Calculations on CdHg4S4Te (R3m) with MACE-MPA-0 (machine-learned potential) yield a formation energy per atom of -0.22 eV per atom.

Calculations on copper indium ditelluride (R-3m, No. 166) with GGA-PBEsol yield a formation energy per atom of -0.12 eV per atom. As measured, CuInTe2 (I-42d) has a formation enthalpy of -107.1 kJ/mol.

With rev-vdW-DF2, we obtain for Janus SnSSe (P3m1) a formation energy per atom of -0.37 eV per atom.

Calculations on WTaGe2Si2 (P4mm) with GGA-PBE yield a formation energy per atom of -0.19 eV per atom.

Calculations on Pt$_{4}$Zn$_{3}$Ge$_{3}$ (P2/m, No. 10) with SCAN (remark: doubtful: it includes the strain energy of another functional's geometry) yield a formation energy per atom of -0.48 eV per atom.

Calculations on Co2ZrSi2 (I4/mmm) with GGA-PBE (remark: doubtful: it includes the strain energy of another functional's geometry) yield a formation energy per atom of -0.79 eV per atom.

Calculations on Fe$_{3}$Ir$_{2}$Co$_{3}$Ga$_{2}$ (P4mm, No. 99) with GGA-PBE yield a formation energy per atom of -0.17 eV per atom.

With GGA-PBE, we obtain for Ti$_{4}$CN$_{2}$ (I4/mmm, No. 139) a formation energy per atom of -1.32 eV per atom.

With DFT-LDA, we obtain for Ta$_{4}$Ge$_{3}$C (P-43m, No. 215) a formation energy per atom of 0.75 eV per atom.

Calculations on Zr2V3Pb4 (P63/mcm) with GGA-PBE yield a formation energy per atom of 0.23 eV per atom.

With GGA-PBE, we obtain for SrAu$_{5}$ (P6/mmm, No. 191) a formation energy per atom of -0.46 eV per atom.

Calculations on TaW$_{2}$N$_{3}$ (P-6m2, No. 187) with AM05 (remark: doubtful: it includes the strain energy of another functional's geometry) yield a formation energy per atom of -0.71 eV per atom.

Calculations on NiCu (P-6m2) with GGA-PBEsol yield a formation energy per atom of 0.02 eV per atom.

Calculations on GeSi$_{3}$O$_{8}$ (P3, No. 143) with DFT-LDA (remark: doubtful: it includes the strain energy of another functional's geometry) yield a formation energy per atom of -2.70 eV per atom.

Calculations on Hf2SeTe3 (Pm) with RPBE (remark: doubtful: it includes the strain energy of another functional's geometry) yield a formation energy per atom of -0.95 eV per atom.

Calculations on MgSnO2 (P42mc) with SevenNet-l3i5 (machine-learned potential) yield a formation energy per atom of -1.77 eV per atom.